According to LAK, YAsTe (Pnma) has a refractive index at 589 nm of 3.890, a refractive index at 193 nm of 1.391 and an extinction coefficient at 193 nm of 2.172.
At the PBEsol level, Mg2HfZrN4 (P2/m) shows a lowest optical phonon at the zone centre (negative if imaginary) of 109.0 cm⁻¹.
At the PET-OMat-S (machine-learned potential) level, HfTiRuNi (P4mm) shows a shear modulus (Hill average) of 49.32 GPa, a Young's modulus (Hill average) of 134.9 GPa, an elastic constant C11 of 252.7 GPa, an elastic constant C12 of 104.5 GPa, an elastic constant C13 of 153.1 GPa and an elastic constant C33 of 197.7 GPa.
According to PBEsol, Lu5Se4S (I4/mmm) has a density of states within about 0.2 eV of the Fermi level of 0.404 states/eV per atom.
At the r2SCAN level, ZrPd2Sb (P63/mmc) shows a density of states within about 0.2 eV of the Fermi level of 0.572 states/eV per atom, a shear modulus (Hill average) of 41.36 GPa, a Young's modulus (Hill average) of 113.5 GPa, an elastic constant C11 of 221.3 GPa, an elastic constant C12 of 154.9 GPa and an elastic constant C13 of 103.7 GPa.
According to r2SCAN, Ag12NiIn3 (P4/mmm) (+2.4% uniaxial strain along [001], other dimensions held) has a calculated band gap of 0.00 eV.
According to LDA, BP (P63/mmc) (+0.75% equibiaxial strain in (0001)) has a hole mass (harmonic mean over directions) of 0.323 m_e.
At the SG4 level, Ag4IrCu3 (C2/m) shows a density of states within about 0.2 eV of the Fermi level of 0.420 states/eV per atom.